Formula, System, Functional, Remark, RA_doped − RA_clean [fΩ m²], Areal resistance [fΩ m²], Mean reflection coefficient for electrons [%], Conductance per area from the Landauer formula [×10¹⁵ S/m²]
B at the Σ3 (112)[1-10] symmetric tilt grain boundary in fcc Ir, "interstitial, 2.76 solute atoms per nm²", LAK + Landauer transport, the same calculation in r2SCAN missed its lab check on pure metals' clean boundaries; may not be converged, -0.055, 0.548, 51.9, 0.9469
Mn at the Σ3 (111)[1-10] symmetric tilt grain boundary (coherent twin) in fcc Rh, "substituting for Rh, 5.33 solute atoms per nm²", LDA + Landauer transport, the same calculation in r2SCAN missed its lab check on pure metals' clean boundaries; what a magnetic solute adds depends strongly on the functional; may not be converged, 0.138, 0.215, 32.2, 1.496
interstitial carbon impurity at the (011) twin interface in C54 TiSi2, "0.88 solute atoms per nm², with a the shortest axis and c the longest", LAK + Landauer transport, the same calculation in r2SCAN missed its lab check on pure metals' clean boundaries; may not be converged, 0.328, 1.14, 41.2, 0.3619
Ru-site Cl in the Σ5 (310)/[001] symmetric tilt GB of RuAl with the CsCl structure, solute coverage 1.18 atoms/nm², r²SCAN + Landauer transport, this method missed its lab check on pure metals' clean boundaries; may not be converged, -0.19, 2.19, 74.1, 0.3385
Ta at the Σ7 (0001) twist grain boundary in hcp Ru, "substituting for Ru, 0.75 solute atoms per nm²", r²SCAN + Landauer transport, this method missed its lab check on pure metals' clean boundaries; may not be converged, 0.010, 0.637, 51.8, 0.8127
"carbon interstitial at the Σ75 asymmetric grain boundary (3 -4 0)/(2 -11 10) in face-centered cubic copper, misorientation angle 52.2°", "site ranked 50 of 70 by stability with a machine-learned interatomic potential (1 = most stable), 1.04 solute atoms/nm²", LAK + Landauer transport, the same calculation in r2SCAN missed its lab check on pure metals' clean boundaries, 0.111, 0.313, 26.7, 0.8544
Mg-doped Σ5 (210)[001] symmetric tilt grain boundary in bcc Mo, "on Mo sites, solute coverage 1.13 atoms/nm²", LAK + Landauer transport, the same calculation in r2SCAN missed its lab check on pure metals' clean boundaries; may not be converged, 0.063, 1.05, 55.2, 0.5230
Al substituting for Ni at the Σ3 (112)[1-10] symmetric tilt grain boundary in CsCl-type NiAl, 2.49 solute atoms per nm², r²SCAN + Landauer transport, this method missed its lab check on pure metals' clean boundaries; may not be converged, 0.068, 0.359, 27.3, 0.7611